Computed values

At the RPBE//rev-vdW-DF2 level, the reaction Ru(tmm)(CO)2* → Ru(CO)2* + tmm* on Ru/Si-terminated CsCl-type RuSi(110) (tmm: trimethylenemethane) (remark: this method puts whole depositions too far uphill) shows a ΔE of reaction with adsorbates at infinite separation of 0.11 eV.

According to r²SCAN+rVV10//rev-vdW-DF2, the reaction of adsorbed cyclo[CH2CH2CHCHCH2CHCHCH] with adsorbed O to adsorbed cyclo[CH2CHCHCH2CHCHCHCH] and OH on Cu(111) (remark: not checked against measurements) has a ΔE of reaction with adsorbates at infinite separation of -0.41 eV.

At the rev-vdW-DF2 level, H atom transfer from adsorbed C2H2 to the Si-terminated NbSi2(10-12) surface, leaving CHC* (remark: not checked against measurements) shows a ΔE of reaction with adsorbates at infinite separation of -0.17 eV.

According to HSE06-D3(BJ)//r²SCAN+rVV10, the reaction C2H4(g) → C2H4* (addition to dangling bonds; one C atom bonds to each site) at neighbouring atoms of two dimers in one row (bare Si and bare Si) on clean Si(001)-(2×1) (2.36 nm² cell) (remark: not checked against measurements; a state with two lone dangling bonds may have a lower, spin-polarized form) has a reaction energy ΔE, separated reactants → product of -2.23 eV.

At the rev-vdW-DF2//r²SCAN+rVV10 level, the reaction [CHO2]* + Ru(EtCp)2 → EtCp* + [CHO2]Ru(EtCp) (Ru(EtCp)2 = bis(ethylcyclopentadienyl)ruthenium) at a full inhibitor layer of HCOOH (bound by HCOOH + OH* → CHO2* + H2O; 4.1 per nm²), less one molecule per cell, on amorphous SiO2 with 4.1 OH/nm² (1.45 nm² cell) (remark: not checked against measurements; one patch of a glass that a learned potential made; the separated products may be too high; the slab has a lower form) shows a reaction energy from the separated reactants to the separated products of 2.38 eV.

According to optB88-vdW//r²SCAN+rVV10, the reaction Mo(CO)6 → Mo(CO)5* + CO at a full inhibitor layer of CF3COOH (bound by CF3COOH + NH2* → C2O2F3* + NH3; 3.4 per nm²) on amorphous Si3N4 with surface densities of 4.3 NH2 and 4.3 NH per nm² (1.16 nm² cell) (remark: not checked against measurements; its edge-sharing tetrahedra may be unusually reactive; one patch of a glass that a learned potential made; the slab has a lower form) has a reaction energy from the separated reactants to the adsorbed products of 0.84 eV and a reaction energy from the separated reactants to the separated products of 1.01 eV.

At the HSE06-D3(BJ)//r²SCAN+rVV10 level, the etch step (*Si)SiCl3 + *Ge-Cl → *Si-*Ge + SiCl4(g), where the two that stay were already bonded before the step (SiCl4 leaving, with a neighbour's Cl; once the site has reacted with 2 HCl) on Si0.5Ge0.5(100)-(2×1), with one Cl on each dimer atom (1.22 nm² cell) (remark: not checked against measurements; includes the strain of a crowded layer; one random arrangement of the alloy) shows a ΔE_rxn (to adsorbed products) of 0.38 eV.

According to optB88-vdW//rev-vdW-DF2, MoO2Cl2_ads + SiH3_ads → MoO2Cl_ads + SiH3Cl_ads over Mo(110) (remark: this method puts whole depositions too far uphill) has a ΔE of reaction with adsorbates at infinite separation of 0.60 eV.

According to optB88-vdW//rev-vdW-DF2, the reaction AlH(CH3)Br* → AlHBr* + CH3* on Al-terminated Al3Ta(110) (remark: this method puts whole depositions too far uphill) has a ΔE of reaction with adsorbates at infinite separation of 0.69 eV.

At the optB88-vdW//rev-vdW-DF2 level, Co(acac)2 + H → Co(acac) + H(acac) (all species adsorbed on Co(0001)) (Hacac: acetylacetone (enol), acac: acetylacetonate) (remark: this method puts whole depositions too far uphill) shows a ΔE of reaction with adsorbates at infinite separation of 0.96 eV.

According to r²SCAN+rVV10//rev-vdW-DF2, the reaction WCl6* + Zn* → WCl5* + ZnCl* on the W(110) surface (remark: this method puts whole depositions too far uphill) has a ΔE of reaction with adsorbates at infinite separation of -3.53 eV.

According to RPBE//rev-vdW-DF2, the reaction Al(N(CH3)2)2(Cp)* → Al(N(CH3)2)(Cp)* + N(CH3)2* on Al/Rh-terminated RhAl(110) (remark: this method puts whole depositions too far uphill) has a ΔE of reaction with adsorbates at infinite separation of -0.57 eV.

At the rev-vdW-DF2 level, bond scission in CH3NH2* to give CH3* and NH2* on ZrSi2(021) with Si termination (axis convention c < a < b) (remark: not checked against measurements) shows a ΔE of reaction with adsorbates at infinite separation of -1.80 eV.

According to r²SCAN+rVV10//rev-vdW-DF2, the reaction Ru(Me-amd)2* → Ru(Me-amd)* + Me-amd* on Ru(0001) (Me-amd: N,N'-dimethylacetamidinate) (remark: this method puts whole depositions too far uphill) has a ΔE of reaction with adsorbates at infinite separation of 0.03 eV.

At the rev-vdW-DF2 level, the surface reaction cyclo[CH(SiCl2)CHCHCHCH]* → (C5H5)* + SiCl2* over the Si-terminated (111) plane of NiSi2 (remark: not checked against measurements) shows a ΔE of reaction with adsorbates at infinite separation of 0.69 eV.

At the rev-vdW-DF2 level, the surface step AlH3Cl* + NiCl* → AlH2Cl* + NiHCl* on the Al/Ni-terminated (110) face of NiAl (remark: this method puts whole depositions too far uphill) shows a ΔE of reaction with adsorbates at infinite separation of -0.23 eV.

According to rev-vdW-DF2, PtF2* + H* → PtF* + HF* on the Si-terminated PtSi(011) surface (b < a < c) (remark: this method puts whole depositions too far uphill) has a ΔE of reaction with adsorbates at infinite separation of -0.39 eV.

At the r²SCAN+rVV10//rev-vdW-DF2 level, the reaction cyclo[C(CH3)CH2CH2CH2CH2]* → cyclo[C(CH3)CH2CH2CH2CH]* + H* on Rh(211) (remark: not checked against measurements; the slab's lower magnetic state isn't used) shows a ΔE of reaction with adsorbates at infinite separation of -0.73 eV.

According to optB88-vdW//r²SCAN+rVV10, the reaction Ru(tmm)(CO)3 → Ru(tmm)(CO)2* + CO (Ru(tmm)(CO)3 = tricarbonyl(trimethylenemethane)ruthenium) at a full inhibitor layer of (dimethylamino)trimethylsilane (bound by SiMe3(NMe2) + H* → SiC3H9* + C2H7N; 2.5 per nm²) on amorphous Si2N2O functionalized with NH2 at 1.7/nm², OH at 3.4/nm² and NH at 3.4/nm² (1.18 nm² cell) (remark: not checked against measurements; a spectator ligand has slipped on or left its metal; its edge-sharing tetrahedra may be unusually reactive; one patch of a glass that a learned potential made; the slab has a lower form) has a reaction energy from the separated reactants to the adsorbed products of 1.92 eV and a reaction energy from the separated reactants to the separated products of 2.09 eV.

At the r²SCAN+rVV10//rev-vdW-DF2 level, the reaction Ir(CH3C(O)CC(CH3)O)* → Ir* + CH3C(O)CC(CH3)O* on Ir(111) (remark: this method puts whole depositions too far uphill) shows a ΔE of reaction with adsorbates at infinite separation of 0.33 eV.

At the rev-vdW-DF2 level, the SiCl2OCH(CH3)2(a) → SiClOCH(CH3)2(a) + Cl(a) step on the C49-TiSi2(021) slab terminated by Si (bulk cell with a < c < b) (remark: not checked against measurements) shows a ΔE of reaction with adsorbates at infinite separation of -0.42 eV.

At the optB88-vdW//r²SCAN+rVV10 level, the reaction HfCl4 → HfCl3* + Cl* at a full inhibitor layer of butylamine (bound by BuNH2 + OH* → C4H10N* + H2O; 4.2 per nm²), less one molecule per cell, on amorphous HfO2 with 6.7 OH/nm² (1.19 nm² cell) (remark: not checked against measurements; one patch of a glass that a learned potential made) shows a reaction energy from the separated reactants to the adsorbed products of -1.75 eV.

At the rev-vdW-DF2//r²SCAN+rVV10 level, the reaction [C4H9O3P]H* + MoCl5 → [C4H9O3P]MoCl4* + HCl at a full inhibitor layer of butylphosphonic acid (bound by BuPO3H2 → PC4H10O3* + ½ H2; 5.6 per nm²), less one molecule per cell, on bare TiN(100) (1.78 nm² cell) (remark: not checked against measurements; other bonds change too; the separated products may be too high) shows a reaction energy from the separated reactants to the separated products of -0.30 eV.

According to RPBE//rev-vdW-DF2, the formation of OH* and I* from HI* and O* on the Si-terminated IrSi (011) facet in the b < a < c cell setting (remark: not checked against measurements) has a ΔE of reaction with adsorbates at infinite separation of -2.66 eV.

According to r²SCAN+rVV10//rev-vdW-DF2, the reaction Al(N(CH3)2)(C2H5)2* → Al(C2H5)2* + N(CH3)2* on Al/Sc-terminated Al3Sc(111) (remark: this method puts whole depositions too far uphill) has a ΔE of reaction with adsorbates at infinite separation of 0.21 eV.

According to r²SCAN+rVV10, the reaction O-H* + MoCl5 → O-MoCl4* + HCl at a full inhibitor layer of (dimethylamino)trimethylsilane (bound by SiMe3(NMe2) + H* → SiC3H9* + C2H7N; 3.9 per nm²), less one molecule per cell, on amorphous Ta2O5 with 4.7 OH per nm² (1.27 nm² cell) (remark: not checked against measurements; a product has no bond to the surface, and might desorb; a surface atom is drawn up, over an unknown barrier; one patch of a glass that a learned potential made; the slab has a lower form) has a reaction energy from the separated reactants to the separated products of 0.96 eV.

At the r²SCAN+rVV10 level, the etch step *ReCl3 + *Cl → ReCl4(g) (the Re is an adatom, and takes Cl from the terrace) on Re(0001) + 5.7 Cl nm⁻² (terrace) (1.05 nm² cell) (remark: not checked against measurements) shows a ΔE_rxn (to adsorbed products) of 0.00 eV and a reaction energy to the adsorbed product in its most stable configuration found of -0.39 eV.

At the rev-vdW-DF2//r²SCAN+rVV10 level, the reaction Mo(CO)6 → Mo(CO)5* + CO on amorphous TiO2 with 4.1 OH/nm² (1.46 nm² cell) (remark: not checked against measurements; one patch of a glass that a learned potential made) shows a reaction energy from the separated reactants to the adsorbed products of 0.23 eV, a reaction energy from the separated reactants to the separated products of 0.42 eV and a byproduct desorption energy, E_des of 0.19 eV.

At the optB88-vdW//rev-vdW-DF2 level, the reaction CH3N(CH)CH* → CH3NCH* + CH* on Ni(111) (remark: not checked against measurements) shows a ΔE of reaction with adsorbates at infinite separation of -0.55 eV.

At the RPBE//rev-vdW-DF2 level, the reaction SiBr* → Br* + Si* on Si-terminated tetragonal WSi2(112) (remark: not checked against measurements) shows a ΔE of reaction with adsorbates at infinite separation of -0.58 eV.

At the r²SCAN+rVV10 level, the reaction Si-O + HF → Si-F + H-O of one molecule with one Si-O bond in phosphosilicate glass with one P to eight Si (modelled as Si32P4O74) (at one 1.63 Å bond picked for a low product, with the attacked Si bonded to 4 O, and the leaving O to 2 Si at an angle of 156° to the bond) (remark: this method missed its lab check on reaction energies; the glass is a bond-switching model) shows an energy of reaction from the separated gas molecule and glass, negative when energetically favored of -1.00 eV.

According to r²SCAN+rVV10//rev-vdW-DF2, bond cleavage in MoO(NH)Cl3* yielding MoO(NH)Cl2* and Cl* on the Mo/N-terminated (001) facet of β-phase Mo2N (remark: this method puts whole depositions too far uphill) has a ΔE of reaction with adsorbates at infinite separation of -0.94 eV.